PET-OMAD-S (machine-learned potential) gives InAl3As4 [P-43m] (+1.5% uniaxial strain along [001]) a cell volume per atom of 24.2 Å3/atom.